Simulation summary

compound  space group  system  functional  remark  specific surface energy [J/m²]
Sc3C4  P4/m, #83  (100) facet  DFT (r2SCAN)  -  1.4
ZnGaGeN3  Pna21, #33  (110) facet  DFT (r2SCAN)  -  1.7
YMgAu2  Fm-3m  (111) surface  DFT (r2SCAN)  -  1.1
ZnSb2  Pna21, #33  (310) facet  DFT (r2SCAN)  may be polar  0.5
MnB4  P63/mmc  (20-21) surface  DFT (r2SCAN)  -  2.5
CaTm5MgS8  Immm, #71  (001) facet  DFT (r2SCAN)  -  0.7
beta-aluminum trifluoride  -  (110) facet  DFT (r2SCAN)  -  0.7
ThNi2Si2  I4/mmm, #139  (112) facet, spin-paired calculation  DFT (r2SCAN)  -  1.8
BeIn6As4Se4  P-42m, #111  (001) facet  r²SCAN+rVV10  may be polar  0.8
HfZr2O  Pnna, #52  (112) facet  DFT (r2SCAN)  -  2.0
scheelite-type barium molybdate(VI)  I41/a, #88  (112) facet  DFT (r2SCAN)  -  0.5
chalcopyrite CdGeP2  I-42d  (100) surface  DFT (r2SCAN)  -  0.8
ZnSiSbAs  Cc  (31-2) surface  DFT (r2SCAN)  -  0.7
Hf4O5N2  I4cm  (110) surface  DFT (r2SCAN)  -  1.5
Po5Te4I  C2/m, #12  (100) facet  r²SCAN+rVV10  -  0.2
AgTe  Pbca, #61  (121) facet  r²SCAN+rVV10  -  0.4